Formula & Symmetry & System & measured & Theory & Remark & Result \\
\hline
palladium platinum silver oxide PdPtAg$_{2}$O$_{4}$ & P2/m & - & - & r²SCAN & - & density 9.001 g/cm³; mean distance to the nearest neighbour 2.051 Å; lattice constant a 6.194 Å; lattice constant b 3.063 Å; lattice constant c 6.386 Å; β of the conventional cell 117.7 ° \\
lanthanum gold bromide La$_{4}$AuBr$_{5}$ & C2/m & - & - & PET-OMat-S (machine-learned potential) & - & lowest optical phonon at the zone centre (negative if imaginary) 34.46 cm⁻¹ \\
hafnium niobium tin silicide Hf$_{6}$Nb$_{6}$SnSi$_{3}$ & R$\bar{3}$ & - & - & MACE-MPA-0 (machine-learned potential) & - & bulk modulus 152 GPa \\
ordered Ta$_{0.5}$Nb$_{0.5}$W$_{2}$ & P$\bar{1}$ & - & - & GGA-PBEsol & - & formation energy -0.09 eV/atom \\
Bi2Te3-type indium(III) telluride & - & Mg atom occupying an In lattice site, substitution level 1/14 & - & rVV10 & - & density of states within about 0.4 eV of the Fermi level 0.431 states/eV per atom \\
anti-ReO3 copper(I) nitride & - & - & - & rMS-RPBEl & - & calculated gap between filled and empty levels 0.149 eV \\
SbAsS3 & Pnma & Se substituting for S (2-fold site), 1 in 24 & - & PET-OMAD-S+D3(BJ) (machine-learned potential) & - & substitution energy 0.34 eV \\
(110)-oriented Pd$_{8}$Si$_{2}$P surface & C2/m & slab thickness = 11.6 Å & - & HSE & - & work function 4.49 eV \\
In2SbBi & P-4m2 & neutral Bi-on-Sb antisite, 32-atom cell, from the pure elements & - & mBEEF & doubtful: it includes the strain energy of another functional's geometry & formation energy 0.22 eV \\
VMo$_{2}$ intermetallic & Cmcm & (010)-oriented surface, slab thickness = 13.0 Å & - & r²SCAN+SOC & - & density of states within about 0.2 eV of the Fermi level 0.687 states/eV per atom \\
FeBi$_{2}$ intermetallic & I4/mcm & (101)-oriented surface, slab thickness = 8.7 Å & - & HSE12 & - & density of states within about 0.2 eV of the Fermi level 0.321 states/eV per atom; spin polarisation near the Fermi level 15.52 % \\
chalcopyrite silver aluminium sulfide & - & Bi atom occupying a S lattice site, substitution level 1/16 & undoped AgAlS2 (chalcopyrite, I-42d): band gap = 3.13 eV & HSE & doubtful & calculated widest gap near the Fermi level 0.918 eV \\